| Compound | Case | Method | Remark | Desorption energy of the volatile etch product [eV] |
|---|---|---|---|---|
| ZrO2(-111) (monoclinic, fluorinated surface, 18.0 F/nm²) | reaction Zr(CF3COO)4* → Zr vacancy + Zr(CF3COO)4(g) at a top Zr atom (originally bonded to 6 F; already out on the surface, 6.4 Å from its lattice site), restructured surface, 1.33 nm² supercell | HSE06-D3(BJ)//r2SCAN+rVV10 | not checked against measurements; crowded by its periodic images; includes a rearrangement of the surface; the surface has many rebuilt forms, and lower ones may exist; the surface is metastable, as it has a lower form | 4.70 |